Calculated properties

Q: What does LDA give for Cu₃Sn intermetallic (P6₃/mmc, No. 194)?
A: The density of states N(E) averaged over approximately E_F ± 0.2 eV is 0.251 states/eV per atom.

Task: estimate the RPBE result for hcp Li (0001) (P6₃/mmc, No. 194) (slab thickness = 5.1 Å).
Answer: density of states N(E) averaged over approximately E_F ± 0.2 eV 0.520 states/eV per atom

Q: What does revPBE give for a film with its surfaces parallel to the (100) planes of MgFeF₄ (magnesium iron fluoride) (film thickness ca. 10 Å, Miller indices {110} in the underlying tetragonal lattice, Br substitution at the outermost F positions)?
A: The density of states N(E) averaged over approximately E_F ± 0.2 eV is 0.558 states/eV per atom, the spin polarisation near the Fermi level is -88.15 % and the largest atomic spin magnetic moment is 3.620 μB.

Q: What does optB88-vdW give for ordered Si₂.₅Ge₁.₅C (I-4m2, No. 119)?
A: The density of states N(E) averaged over approximately E_F ± 0.2 eV is 0.077 states/eV per atom.

Q: What does LDA give for a (100)-oriented surface of Ta₃B₂ (tantalum boride) (P4/mbm, No. 127) (slab thickness = 12.4 Å)?
A: The density of states N(E) averaged over approximately E_F ± 0.2 eV is 0.507 states/eV per atom.

Q: What does PBE give for the (100) surface of PdNiSi2 (Pmn21) (11.9 Å film)?
A: The density of states N(E) averaged over approximately E_F ± 0.2 eV is 0.396 states/eV per atom.

Q: What does PBE give for LaCo2B2 (I4/mmm)?
A: The density of states N(E) averaged over approximately E_F ± 0.2 eV is 0.428 states/eV per atom.

Task: estimate the PBEsol result for ordered In₀.₅Ga₀.₅Bi (001) (P-4m2, No. 115) (slab thickness = 9.6 Å) (remark: doubtful).
Answer: density of states N(E) averaged over approximately E_F ± 0.2 eV 0.322 states/eV per atom

Q: What does PBEsol give for ZrWC₂ (zirconium tungsten carbide) (P-6m2, No. 187)?
A: The density of states N(E) averaged over approximately E_F ± 0.2 eV is 0.642 states/eV per atom and the average Fermi velocity is 3.099 10⁵ m/s.

Task: estimate the WC result for fcc Ca (110) (slab thickness = 9.6 Å).
Answer: density of states N(E) averaged over approximately E_F ± 0.2 eV 1.374 states/eV per atom

Task: estimate the PBE result for a (100)-oriented surface of MnFeNi₂ intermetallic (I-4m2, No. 119) (slab thickness = 7.1 Å).
Answer: density of states N(E) averaged over approximately E_F ± 0.2 eV 1.008 states/eV per atom and largest atomic spin magnetic moment 3.846 μB

Task: estimate the PW91 result for the (100) surface of Ti2CoNiSi2 (Pmn21) (7.3 Å film).
Answer: density of states N(E) averaged over approximately E_F ± 0.2 eV 1.061 states/eV per atom

Q: What does PBEsol give for the (010) surface of HfZrH4 (C2/m) (3.5 Å film)?
A: The density of states N(E) averaged over approximately E_F ± 0.2 eV is 0.462 states/eV per atom.

Task: estimate the r2SCAN result for the (110) surface of B2 IrAl (Pm-3m) (12.7 Å film).
Answer: density of states N(E) averaged over approximately E_F ± 0.2 eV 0.258 states/eV per atom

Task: estimate the PBEsol result for a (100)-oriented surface of Hf₄N₃ (hafnium nitride) (I4/mmm, No. 139) (slab thickness = 6.8 Å).
Answer: density of states N(E) averaged over approximately E_F ± 0.2 eV 0.508 states/eV per atom

Task: estimate the PBE result for MoSi2-type Cr₂Al (110) (slab thickness = 8.4 Å) (remark: doubtful).
Answer: density of states N(E) averaged over approximately E_F ± 0.2 eV 0.737 states/eV per atom

Task: estimate the LDA result for rock-salt TiC (Fm-3m, No. 225).
Answer: density of states N(E) averaged over approximately E_F ± 0.2 eV 0.154 states/eV per atom and average Fermi velocity 5.532 10⁵ m/s

Task: estimate the PBE result for the (001) surface of NiB (Cmcm) (6.0 Å film).
Answer: density of states N(E) averaged over approximately E_F ± 0.2 eV 0.362 states/eV per atom

Q: What does PBE give for a (010)-oriented surface of ZrTaMo intermetallic (Cmmm, No. 65) (slab thickness = 13.9 Å)?
A: The density of states N(E) averaged over approximately E_F ± 0.2 eV is 1.298 states/eV per atom.

Task: estimate the PBEsol result for the (111) surface of Al3Zn (Pm-3m) (13.9 Å film) (remark: doubtful).
Answer: density of states N(E) averaged over approximately E_F ± 0.2 eV 0.340 states/eV per atom

Task: estimate the optB86b-vdW result for a 2D form of ordered Sn₀.₅Ge₀.₅Se₂ (P2/m, No. 10) (2 layers thick) (remark: doubtful).
Answer: density of states N(E) averaged over approximately E_F ± 0.2 eV 0.118 states/eV per atom

Task: estimate the PBE+D3(BJ) result for the (100) surface of epsilon-Ag3Sn (Pmmn) (4.9 Å film).
Answer: density of states N(E) averaged over approximately E_F ± 0.2 eV 0.528 states/eV per atom

Q: What does PBEsol give for the (001) surface of FeB-type MnB (Pnma) (4.1 Å film) (remark: doubtful)?
A: The density of states N(E) averaged over approximately E_F ± 0.2 eV is 0.449 states/eV per atom, the spin polarisation near the Fermi level is 42.50 % and the largest atomic spin magnetic moment is 2.724 μB.

Q: What does PBEsol give for the (110) surface of Fe3Ni2 (C2/m) (7.5 Å film)?
A: The density of states N(E) averaged over approximately E_F ± 0.2 eV is 1.107 states/eV per atom, the spin polarisation near the Fermi level is -65.20 % and the largest atomic spin magnetic moment is 2.805 μB.

Task: estimate the PBE result for the (110) surface of NiAu (P4/mmm) (6.3 Å film).
Answer: density of states N(E) averaged over approximately E_F ± 0.2 eV 1.417 states/eV per atom, spin polarisation near the Fermi level -69.71 % and largest atomic spin magnetic moment 0.579 μB

Task: estimate the LDA result for a (110)-oriented surface of TiNbGa₂ intermetallic (Pmmm, No. 47) (slab thickness = 4.5 Å).
Answer: density of states N(E) averaged over approximately E_F ± 0.2 eV 0.982 states/eV per atom

Q: What does PBEsol give for rock-salt TiN (001) (slab thickness = 14.7 Å)?
A: The density of states N(E) averaged over approximately E_F ± 0.2 eV is 0.445 states/eV per atom.

Task: estimate the r2SCAN result for the (010) surface of WMoSi4 (Cmmm) (11.7 Å film).
Answer: density of states N(E) averaged over approximately E_F ± 0.2 eV 0.291 states/eV per atom

Task: estimate the PBE result for B19 TiPt (100) (slab thickness = 9.3 Å).
Answer: density of states N(E) averaged over approximately E_F ± 0.2 eV 1.249 states/eV per atom

Task: estimate the PBEsol result for the (001) surface of HfTa2C3 (Cmcm) (4.5 Å film).
Answer: density of states N(E) averaged over approximately E_F ± 0.2 eV 0.312 states/eV per atom

Task: estimate the LDA result for a 2D form of MoReS₄ (molybdenum rhenium sulfide) (C2/m, No. 12) (layer number N = 1).
Answer: density of states N(E) averaged over approximately E_F ± 0.2 eV 0.565 states/eV per atom

Q: What does RPBE give for Fe2Pt3Ni (P2/m)?
A: The density of states N(E) averaged over approximately E_F ± 0.2 eV is 0.938 states/eV per atom, the spin polarisation near the Fermi level is -56.61 % and the largest atomic spin magnetic moment is 3.008 μB.